Task: estimate the PBEsol+D3(BJ) result for KRbH2Cl4 (I422).
Answer: mean electronic relative permittivity 2.541, long-wavelength refractive index (mean over directions) 1.594 and birefringence (extraordinary less ordinary index) -0.129

Q: What does HSE give for ZrSi4C5 (I-4) (on the lattice of TiSi4C5) (remark: without LO-TO splitting)?
A: The highest zone-center phonon is 871 cm⁻¹.

Task: estimate the r²SCAN result for Ag3Zn3Pd2La4 (Fmm2).
Answer: density 7.589 g/cm³, mean distance to the nearest neighbour 2.785 Å, lattice constant a 7.688 Å, lattice constant b 9.254 Å, lattice constant c 15.85 Å and mean distance from the Pd site to its 3 nearest neighbours 2.639 Å

Task: estimate the HSE12 result for Ni2RhSc (P4/mmm) (remark: doubtful: it relaxed to a cell whose proportions differ from the given one's by over 8%).
Answer: computed band gap 0.0 eV